{"compound": "zinc-blende Si0.5Ge0.5", "system": "B_Si–Va_Si pair, an ordered alloy, charge 0, spin 1/2, about Cs symmetry, nucleus: Ge with 4 Si at 2.40 to 2.41 Å, 4.0 Å from the atom with the most spin, mean of 2 alike", "method": "PBEsol on HSE06 geometries", "remark": "the isotropic part lacks core polarization", "⁷³Ge Fermi contact hyperfine interaction [MHz]": -7.74, "⁷³Ge axial hyperfine parameter b (defined by A∥ = a + 2b) [MHz]": -1.75}
{"compound": "Ge (germanium)", "system": "Va_Ge–Va_Ge pair, at the measured lattice, charge -3, spin 1/2, about C1 symmetry, nucleus: Ge with 3 Ge at 2.50 to 2.52 Å, 5.36 Å from the atom with the most spin", "method": "r2SCAN on HSE06 geometries", "remark": "probably depends on the cell's size; sensitive to the k-mesh; the isotropic part lacks core polarization", "⁷³Ge Fermi contact hyperfine interaction [MHz]": -61.7, "⁷³Ge axial hyperfine parameter b (defined by A∥ = a + 2b) [MHz]": -1.35}
{"compound": "hexagonal germania", "system": "Va_Ge, charge -1, spin 1/2, about C1 symmetry, nucleus: Ge with 4 O at 1.74 to 1.77 Å, 1.77 Å from the atom with the most spin", "method": "DD-PBE0 on HSE06 geometries", "remark": "this charge is never the stable one; the isotropic part lacks core polarization", "⁷³Ge Fermi contact hyperfine interaction [MHz]": 26.8, "⁷³Ge axial hyperfine parameter b (defined by A∥ = a + 2b) [MHz]": -0.60}